| Compound | Symmetry | System | Functional | Result | experiment |
|---|---|---|---|---|---|
| GaAl2N2As | Imm2 | - | PBE | ΔE_f -0.66 eV/atom | - |
| WRu2 | #164 | constrained to the WMo2 lattice | LDA | DOS near E_F (about ±0.2 eV) 0.950 states/eV per atom; average Fermi velocity 3.672 10⁵ m/s | - |
| MnZn5Te6 | #156 | - | PBE | magnetization M 0.42 Bohr magnetons per atom | - |
| TiS2 | P63/mmc | -1% uniaxial strain along [0001] | rVV10 | a-axis lattice constant 3.378 angstrom; c 11.84 angstrom; calculated density 3.179 g cm⁻³; average distance from each atom to its closest neighbor 2.462 angstrom; shortest Ti–neighbor distance in the first coordination shell 2.462 angstrom; longest Ti–X distance (X = first-shell neighbor) 2.462 angstrom | unstrained TiS2 (P-3m1): density 3.22 g/cm³ (approximate) |